Calculated properties

When TaNbP2O10 [P4mm] is calculated with MACE-MPA-0 (machine-learned potential), the bulk modulus B0 is 101 GPa.
We ran PET-OMat-S (machine-learned potential) on Cd2HgSe3 [P3m1] and found that its bulk modulus B0 is 43 GPa.
When SnSi2GeO8 [P-1] is calculated with GGA-PBEsol, the bulk modulus B0 is 245 GPa.
We ran PET-OMAD-S (machine-learned potential) on La2BiGaBr3 [P4/mmm] and found that its bulk modulus B0 is 43 GPa.
When Bi4S4BrCl3 [Pm] is calculated with PET-MAD-S 1.6+D3(BJ) (machine-learned potential), the bulk modulus B0 is 25 GPa.
When Hf4Ni4PbSi3 [P-43m] is calculated with SevenNet-0 (machine-learned potential), the bulk modulus B0 is 157 GPa.
When GeSb2STe3 [R3m] is calculated with DFT-LDA, the bulk modulus B0 is 47 GPa.
When Hf3ZrGa2 [Fmm2] is calculated with PET-OMAD-S (machine-learned potential), the bulk modulus B0 is 109 GPa.
When YScInN3 [I4mm] is calculated with GGA-PBE, the bulk modulus B0 is 164 GPa.
We ran PET-OMat-S (machine-learned potential) on Mn3Co3Ge2 [Amm2] and found that its bulk modulus B0 is 125 GPa.
We ran PET-OMAD-S+D3(BJ) (machine-learned potential) on Cd2AsPSe6 [R3] and found that its bulk modulus B0 is 37 GPa.
We ran PET-OMat-S (machine-learned potential) on PbSi2GeSn2 [P3m1] and found that its bulk modulus B0 is 46 GPa.